{"formula": "wurtzite gallium mononitride", "case": "Au on the Ga site, charge 0, spin 1, about Cs symmetry, nucleus: Ga with 4 N at 1.94 to 1.95 Å, 3.23 Å from the atom with the most spin", "xc": "r2SCAN on HSE06 geometries", "remark": "the ground state is unsure", "⁶⁹Ga nuclear quadrupole coupling eQV_zz/h [MHz]": 6.28, "net unpaired spin inside the atomic Voronoi polyhedron [electrons]": 0.001}